Task: estimate the GGA-PBEsol result for a manganese dopant on a molybdenum site (next to 3 C and 3 N) in trigonal RuMo₃C₂N₂ in P3̄m1 (1 in 12).
Answer: density of states within about 0.4 eV of the Fermi energy 0.545 states/eV per atom

Task: estimate the r2SCAN+D3(BJ) result for monoclinic W₂Nb₂S₅Te₃ in Pm.
Answer: density of states within about 0.4 eV of the Fermi energy 0.394 states/eV per atom

Q: What does HSE give for a copper dopant on a ruthenium site in cubic InRuNb₆ in Pm3̄ (1 in 4)?
A: The density of states within about 0.4 eV of the Fermi energy is 0.696 states/eV per atom.

Q: What does r2SCAN+rVV10 give for the neutral carbon vacancy in cubic GaCo₆MgC₂ in Fm3̄m (40-atom cell)?
A: The density of states within about 0.4 eV of the Fermi energy is 0.607 states/eV per atom, the spin polarization P close to the Fermi level is -20.92 %, the M_tot per cell is 24.86 μ_B and the largest on-site spin moment is 1.601 μ_B.

Q: What does r²SCAN give for tetragonal Ca₄Sr₈Ba in I4/m?
A: The density of states within about 0.4 eV of the Fermi energy is 1.226 states/eV per atom.

Q: What does r²SCAN give for a germanium dopant on an aluminum site (9-fold site) in orthorhombic Al₃Pd in Pnma (1 in 24)?
A: The density of states within about 0.4 eV of the Fermi energy is 0.244 states/eV per atom.

Q: What does GGA-PBEsol give for a neutral gallium-on-calcium antisite defect in tetragonal Ga₇ZnCa₂ in P4̄m2 (30-atom cell)?
A: The density of states within about 0.4 eV of the Fermi energy is 0.269 states/eV per atom.

Task: estimate the HSE result for a neutral Y vacancy (6-fold site) in Y8GeAs3Te3 in R-3m (30-atom cell).
Answer: density of states within about 0.4 eV of the Fermi energy 0.293 states/eV per atom

Q: What does r2SCAN+rVV10 give for tetragonal SnCu₂AgSe₄ in I4̄2m?
A: The density of states within about 0.4 eV of the Fermi energy is 0.524 states/eV per atom.

Q: What does HSE give for a neutral boron interstitial in rhombohedral AgBa₆N in R3̄ (32-atom cell)?
A: The density of states within about 0.4 eV of the Fermi energy is 0.877 states/eV per atom.

Q: What does vdW-DF-C09 give for monoclinic W₃P in C2?
A: The density of states within about 0.4 eV of the Fermi energy is 0.596 states/eV per atom.

Q: What does MVS give for rhombohedral Zr₂Al₄C₅ in R3̄m?
A: The density of states within about 0.4 eV of the Fermi energy is 0.146 states/eV per atom.

Task: estimate the r²SCAN result for a zirconium dopant on a titanium site in orthorhombic CuNi₂Ti in Pmmn (1 in 8).
Answer: density of states within about 0.4 eV of the Fermi energy 0.527 states/eV per atom

Task: estimate the GGA-PBEsol result for tetragonal Ir₆CrTi in P4/mmm.
Answer: density of states within about 0.4 eV of the Fermi energy 0.732 states/eV per atom, spin polarization P close to the Fermi level 21.45 % and largest on-site spin moment 0.803 μ_B

Q: What does mTASK give for Ta2MoWIr6Co6 in Imm2 (remark: doubtful: the cells may be in different spin or electronic states, so their differences needn't come from the stated change)?
A: The density of states within about 0.4 eV of the Fermi energy is 0.655 states/eV per atom.

Task: estimate the GGA-PBEsol result for the neutral copper vacancy in rhombohedral ZnCuPt₂ in R3̄m (36-atom cell) (remark: doubtful: it relaxed to a cell whose proportions differ from the given one's by over 8%).
Answer: density of states within about 0.4 eV of the Fermi energy 0.480 states/eV per atom

Q: What does r²SCAN give for a cadmium dopant on a calcium site in hexagonal Hf₃CaN₄ in P6₃/mmc (1 in 6)?
A: The density of states within about 0.4 eV of the Fermi energy is 0.232 states/eV per atom.

Q: What does GGA-PBEsol give for a sodium dopant on a zirconium site in AlB2-type zirconium boride in P6/mmm (12.5% Na)?
A: The density of states within about 0.4 eV of the Fermi energy is 0.152 states/eV per atom.

Q: What does HISS give for TiTaWMo in F-43m?
A: The density of states within about 0.4 eV of the Fermi energy is 0.984 states/eV per atom.

Task: estimate the WC result for hexagonal VZr₆Te₂ in P6̄2m.
Answer: density of states within about 0.4 eV of the Fermi energy 0.916 states/eV per atom

Task: estimate the HSE result for the neutral platinum vacancy in trigonal Al₂Cu₂Pt in P3m1 (30-atom cell).
Answer: density of states within about 0.4 eV of the Fermi energy 0.303 states/eV per atom

Q: What does r2SCAN-L give for an antimony dopant on a selenium site (site 4 of 5) in trigonal Pt₅SSe₅Te₄ in P3m1 (1 in 15)?
A: The density of states within about 0.4 eV of the Fermi energy is 0.343 states/eV per atom.

Q: What does GGA-PBEsol give for Ga substituting for In in SrLa2InN in P2/m (1 in 6)?
A: The density of states within about 0.4 eV of the Fermi energy is 0.632 states/eV per atom.

Q: What does GGA-PBEsol give for Hf substituting for Ca in Ca2Ni3GaSi4 in P-4m2 (1 in 8)?
A: The density of states within about 0.4 eV of the Fermi energy is 0.372 states/eV per atom.

Task: estimate the GGA-PBEsol result for Ba2Ag3Sn5 in C222.
Answer: density of states within about 0.4 eV of the Fermi energy 0.387 states/eV per atom

Q: What does r2SCAN+rVV10 give for monoclinic SnGe₅ in P2₁/m?
A: The density of states within about 0.4 eV of the Fermi energy is 0.044 states/eV per atom.

Q: What does HSE give for a neutral Pt vacancy (next to 3 Ca and 6 Ge) in CaPtGe in P31m (27-atom cell)?
A: The density of states within about 0.4 eV of the Fermi energy is 0.430 states/eV per atom.

Task: estimate the r²SCAN result for a rhenium dopant on a niobium site in 2H-niobium(IV) sulfide (25% Re).
Answer: density of states within about 0.4 eV of the Fermi energy 0.614 states/eV per atom

Task: estimate the HSE03 result for a neutral rhodium-on-antimony antisite defect (5-fold site) in tetragonal Rh₄YLa₂Sb₃ in P4̄m2 (30-atom cell).
Answer: density of states within about 0.4 eV of the Fermi energy 0.539 states/eV per atom

Q: What does GGA-PBEsol give for cubic CoMnNbHf in F4̄3m?
A: The density of states within about 0.4 eV of the Fermi energy is 0.727 states/eV per atom, the spin polarization P close to the Fermi level is 24.53 % and the largest on-site spin moment is 0.908 μ_B.

Task: estimate the GGA-PBEsol result for a neutral Rh vacancy in La4Rh in I41/amd (30-atom cell).
Answer: density of states within about 0.4 eV of the Fermi energy 1.360 states/eV per atom

Task: estimate the HLE17 result for cubic BiNiCe in F4̄3m.
Answer: density of states within about 0.4 eV of the Fermi energy 1.444 states/eV per atom, spin polarization P close to the Fermi level 76.68 % and largest on-site spin moment 1.195 μ_B